Simulation summary

## Y7Ir5Te8 in Amm2
r2SCAN+rVV10 results
modulus of rigidity (G): 38 GPa
Young's modulus E: 96 GPa

## FeLa₂LiO₆ in R3̄, #148
r²SCAN results
reaction energy for O₂ evolution: 3.33 eV per molecule
mass loss as O₂ in the first decomposition step: 3.7 %

## SrTl₂O₄ in Fd3̄m, #227
r²SCAN results
magnetic moment: 0.00 μB per atom

## Cs4Sn3I12 in Im-3m
r2SCAN+rVV10 results
magnetic moment: 0.00 μB per atom